Calculated properties

formula; space group; case; method; density of states within about 0.4 eV of the Fermi level [states/eV per atom]; spin polarisation near the Fermi level [%]; largest spin moment on one atom [μB]
C₆Cr₂HfTa₃; C2; spin-polarized, FM; GGA-PBE; 0.417; 29.45; 1.959